Computed values

Al4ZrC4 (space group P-3m1), +2% uniaxial strain along [1-100]
functional: r²SCAN
average DOS within approximately ±0.4 eV of the Fermi level: 0.104 states/eV per atom
ΔE vs. the undeformed cell: 4.531 meV per atom
applied uniaxial stress (σ > 0 for tension): 6.235 GPa